DFT results

Sc₈AgGa₂ (C2/m); DFT-HSE06; computed band gap: 0.00 eV